α-Ti (P63/mmc), -2% uniaxial strain along [0001] / spline MEAM (force field) / energy relative to the unstrained cell 2.988 meV/atom / uniaxial stress, positive in tension -2.643 GPa
Na2PbBr4 (Cmmm) / PET-OMAD-S (machine-learned potential) / formation energy -1.4 eV/atom
Sr₂CdSi (#38) / PET-OMAD-S (machine-learned potential) / shear modulus (Hill average) 19.51 GPa / Young's modulus (Hill average) 48.71 GPa / Poisson's ratio (Hill average) 0.248 / longitudinal speed of sound in a polycrystal 3.679 km/s / transverse speed of sound in a polycrystal 2.129 km/s / elastic Debye temperature 225.3 K
Ti6AuTe2 (P-62m) / HSE06 hybrid DFT / volume 18 Å³/atom
Ag₄Se₃ (#141) / r2SCAN meta-GGA / formation energy 0.0 eV/atom
Ba4SrAu2S4O4 (Immm) / HSE06 hybrid DFT / calculated band gap 1.9 eV
α-cobalt (#194), +2% [1-100] uniaxial strain / mBEEF (remark: doubtful) / mean Fermi velocity 3.649 10⁵ m/s
TiNbRu₂ (#123), [100]–[001] shear strain: +1.2% / HSE12 / lowest optical phonon at the zone centre (negative if imaginary) 139.8 cm⁻¹
WRh₂Al (#139) / DFT (PBEsol) / density 12.28 g/cm³ / mean distance to the nearest neighbour 2.683 Å / lattice constant a 3.925 Å / lattice constant c 7.316 Å / mean distance from the W site to its 12 nearest neighbours 2.713 Å
Al6PAs5 (P-4m2), at 1 GPa / DFT (PBEsol) (remark: without LO-TO splitting) / highest zone-center phonon frequency 434 cm-1
Ti₂CO (#164) / SCAN+rVV10 (remark: doubtful: it includes the strain energy of another functional's geometry) / formation energy -1.9 eV/atom
CaZn₂PI₃ (#6) / DFT-LDA / volume 30 Å³/atom
RhAl₃ (#63), in the AgAl₃ lattice / r2SCAN meta-GGA / mean distance to the nearest neighbour 2.717 Å / mean distance from the Rh site to its 12 nearest neighbours 2.842 Å
Na₃WO₃F₃ (#146) / AM05 / mean electron effective mass 2.44 m_e
SrCaBi₄O₈ (#8), -1.2% equibiaxial strain in (100) / rVV10 / energy relative to the unstrained cell 1.274 meV/atom / mean in-plane stress, positive in tension -0.934 GPa
Au₂In₃ (#164) / r2SCAN meta-GGA / density of states within about 0.2 eV of the Fermi level 0.364 states/eV per atom / Drude plasma energy (mean over directions) 7.628 eV / Drude plasma energy (in the basal plane) 7.785 eV / Drude plasma energy (along c) 7.304 eV / resistivity times mean free path, ρλ (mean over directions) 10.73 10⁻¹⁶ Ω m² / resistivity times mean free path, ρλ (in the basal plane) 10.33 10⁻¹⁶ Ω m²
YNbO4 (C2/m) / DFT-LDA (remark: doubtful: it includes the strain energy of another functional's geometry) / formation energy -3.5 eV/atom
MgZnO2 (Pmn21), -0.8% biaxial strain in the (001) plane / DD-r2SCANH / calculated band gap 4.7 eV; vs experimental value: Mg0.5Zn0.5O (alloy): band gap 4.5 eV (film, metastable solid solution)
Rb₂CaBr₂I₂ (#139) / rev-vdW-DF2 / shear modulus (Hill average) 5.05 GPa / Young's modulus (Hill average) 13.69 GPa / elastic constant C11 36.77 GPa / elastic constant C12 6.51 GPa / elastic constant C13 6.81 GPa / elastic constant C33 29.36 GPa
GeTi3C3Sn (Amm2) / HSE06 hybrid DFT / lowest optical phonon at the zone centre (negative if imaginary) 53.47 cm⁻¹
SrMg₂AuGa (#107) / PET-OMAD-S (machine-learned potential) / formation energy -0.5 eV/atom
Sr2Cd2SiGe (P4mm) / DFT-LDA / volume 24 Å³/atom
CsRbPb₂STe₂ (#8), [001]–[010] shear strain: +5.4% / r2SCANh / calculated smallest direct gap 1.881 eV
Cd₆Se₂Te₃S (#5) / r2SCAN meta-GGA / density of states within about 0.4 eV of the Fermi level 0.158 states/eV per atom